DFT results

DFT-HSE06 gives CaIn$_3$ [No. 221] a mean density of states in a window of roughly ±0.2 eV centred on E$_F$ of 0.393 states/eV per atom and a Fermi velocity averaged over the Fermi surface of 9.615 10⁵ m/s.